{"compound": "Ag2Li2SeS", "space_group": "Pm, no. 6", "method": "M06", "calculated bandgap [eV]": 2.56}
{"compound": "AuKBaF6", "space_group": "C2, no. 5", "method": "HSE06 hybrid DFT", "calculated bandgap [eV]": 3.63}
{"compound": "TaAu2Cu", "space_group": "P4mm", "method": "HSE06 hybrid DFT", "calculated bandgap [eV]": 0.00}
{"compound": "BaPdO3", "space_group": "P63/mmc", "method": "r2SCAN meta-GGA", "calculated bandgap [eV]": 1.79}